{"formula": "free-standing (001) slab of polar orthorhombic (Pca21) Hf0.5Zr0.5O2 with 6 cation layers", "case": "polar axis c, Hf and Zr in alternate planes, 1×2 cell, with 2 × (OH⁻ added on the positive face and H⁺ added on the negative face), doped with 1 Sr for Hf and 1 O vacancy per 53 Å² cell, dopants in the outermost cation layer at the polarization's positive face", "xc": "r2SCAN+rVV10", "remark": "this method missed its lab check; includes a lasting rearrangement of the host; the doped film is only metastable with the dopants in the middle", "segregation energy from the film's middle (negative if favorable) [eV per Sr]": -1.375}